KMnO4 (space group Pnma), electron transport
functional: r2SCAN + SOC
remark: The electrons are so heavy that they may hop rather than move in bands, which the calculation assumes
Seebeck coefficient α for a doping density of 1e+18/cm³ at 900 K: -858 μV/K
Seebeck coefficient α for a doping density of 1e+19/cm³ at 900 K: -659 μV/K
Seebeck coefficient α for a doping density of 1e+20/cm³ at 900 K: -461 μV/K
Seebeck coefficient α for a doping density of 1e+21/cm³ at 900 K: -261 μV/K

CrAsO4 (space group Imma)
functional: r2SCAN+U and HSE06
static dielectric constant: 7.0